SnNb2Te6, sheet / SCAN (remark: doubtful: it includes the strain energy of another functional's geometry) / formation energy: -0.29 eV/atom
Mn6Co2CN [P4/mmm] / GGA-PBE / formation energy: 0.00 eV/atom
rock-salt nickel monocarbide / MACE-MPA-0 (machine-learned potential) / formation energy: 1.05 eV/atom
orthorhombic Nb1 Si8 Ti3 [Pmm2, orthorhombic] / GGA-PBEsol / formation energy: -0.63 eV/atom
rhombohedral Cd3 Hg2 Te5 [R3m, rhombohedral] / MACE-MPA-0 (machine-learned potential) / formation energy: -0.37 eV/atom
LaAl3O6 [R3] / PBE+D3 (remark: doubtful: it includes the strain energy of another functional's geometry) / formation energy: -3.12 eV/atom
Zn6SSe5 [P3m1] / GGA-PBE / formation energy: -0.72 eV/atom
trirutile magnesium tantalate / GGA-PBEsol (remark: doubtful: it includes the strain energy of another functional's geometry) / formation energy: -3.00 eV/atom
orthorhombic Hf1 Si4 Ta1 Ti2 [Pmmm, orthorhombic] / LAK (remark: doubtful: it includes the strain energy of another functional's geometry) / formation energy: -0.32 eV/atom
tetragonal Cs2 Nb1 O6 Ta1 [P4/mmm, tetragonal] / DFT-LDA / formation energy: -2.89 eV/atom
orthorhombic O1 Rb1 S1 Y1 [Pmm2, orthorhombic] / GGA-PBEsol / formation energy: -2.07 eV/atom
KCu3O2 [R-3m] / PBE+D3(BJ) (remark: doubtful: it includes the strain energy of another functional's geometry) / formation energy: -0.52 eV/atom
orthorhombic C1 Hf4 N3 [Cmmm, orthorhombic] / MACE-MPA-0 (machine-learned potential) / formation energy: -1.68 eV/atom
rhombohedral Cd2 Se1 Te1 [R3̄m, rhombohedral] / r²SCAN (remark: doubtful: it includes the strain energy of another functional's geometry) / formation energy: -0.49 eV/atom
monoclinic Al1 In1 N4 Sc2 [Cm, monoclinic] / DFT-LDA (remark: doubtful: it includes the strain energy of another functional's geometry) / formation energy: -1.66 eV/atom
orthorhombic Nb3 P4 V1 [Pmm2, orthorhombic] / DFT-LDA (remark: doubtful: it includes the strain energy of another functional's geometry) / formation energy: -1.02 eV/atom
monoclinic Ge1 Si6 Sn5 [Cm, monoclinic] / PET-OMat-S (machine-learned potential) / formation energy: 0.20 eV/atom
tetragonal PbVO₃ / GGA-PBE (remark: doubtful: it includes the strain energy of another functional's geometry) / formation energy: -1.83 eV/atom
Ge2Ga2Se5 [P-3m1] / DFT-LDA / formation energy: -0.38 eV/atom
Zn3SeTe2 [C2221] / MACE-MPA-0 (machine-learned potential) / formation energy: -0.56 eV/atom
Ge4SSe2Te [Pm] / r²SCAN+rVV10 (remark: doubtful: it includes the strain energy of another functional's geometry) / formation energy: -0.15 eV/atom
rhombohedral Mo1 O6 Ta1 V2 [R3, rhombohedral] / GGA-PBE / formation energy: -2.10 eV/atom
monoclinic Ag1 F6 Mn3 O2 [P2₁/c, monoclinic] / PBE+U / formation energy: -2.28 eV/atom
trigonal Fe1 Mn1 Te2 [P3̄m1, trigonal] / GGA-PBE / formation energy: -0.02 eV/atom